DFT results

Within r2SCAN+D3(BJ), C14H14N4Se6 (P-1) is found to have a N(E) within ~0.4 eV of E<sub>F</sub> of 0.130 states/eV per atom.